DFT results

Task: estimate the ωB97M-V//ωB97X-D3(BJ) result for gaseous MoF4(OH)⁺ (cation of: tetrafluoro(hydroxo)molybdenum) (remark: a structure keeps a stray imaginary mode).
Answer: spin multiplicity of the ground state 1

Q: What does ωB97M-V//ωB97X-D3(BJ) give for gaseous HfMeCl⁻ (anion of: chloro(methyl)hafnium)?
A: The spin multiplicity of the ground state is 2.

Q: What does ωB97M-V//PBE0-D3(BJ) give for gaseous [V(NH2)4]2 (remark: spin-contaminated; a ground state's spin is unsure)?
A: The ground-state spin multiplicity is 1.

Task: estimate the ωB97M-V//ωB97X-D3(BJ) result for gaseous IrFCl (name: chlorofluoroiridium).
Answer: spin multiplicity of the ground state 4